Task: estimate the GGA-PBEsol result for GdZnGa intermetallic (space group P6_3/mmc).
Answer: net magnetization 2.4 μ_B/atom

Task: estimate the GGA-PBEsol result for the samarium scandium phosphide SmScP2 (space group R-3m) (in the unit cell of LaScP2).
Answer: net magnetization 1.3 μ_B/atom

Task: estimate the HSE result for La3MnAlS7 (space group P63) (spins alternating (0001) planes).
Answer: net magnetization 0.0 μ_B/atom

Q: What does GGA-PBEsol give for Heusler Mn2VAl (space group Fm-3m) (remark: doubtful)?
A: The net magnetization is 0.5 μ_B/atom.
In the lab, it shows a saturation moment per atom of 0.455 μB (L2_1).

Q: What does HSE12 give for Co8BC3 (space group C2/m) (ferromagnetic) (remark: doubtful)?
A: The net magnetization is 0.8 μ_B/atom.

Q: What does HSE12s give for the zinc cobalt selenide ZnCoSe2 (space group P-4m2)?
A: The net magnetization is 0.0 μ_B/atom.

Task: estimate the GGA-PBEsol result for MnAg2Ga (space group P4/mmm).
Answer: net magnetization 0.0 μ_B/atom

Task: estimate the GGA-PBEsol result for Mn2Pd3Ni intermetallic (space group C2/m).
Answer: net magnetization 1.5 μ_B/atom